Calculated properties

Within HSE06 hybrid DFT, an O atom (bonded to 1 H at 1.00 Å, 1 Zn at 1.99 Å and 1 In at 2.08 Å; bonded to the added H; 2.1 Å into the amorphous InGaZn4O7 from the interface) at N on O's site with added H (charge +6; 4.0 Å into the amorphous InGaZn4O7 from the interface) in a stack of amorphous HfO2 on amorphous InGaZn4O7 (remark: one small model of the interface; includes a wider rearrangement of the stack; an unsure alignment; atoms move off their sites) is found to have a ground-state intrinsic atomic orbital (IAO) charge on the oxygen atom of -0.96 e.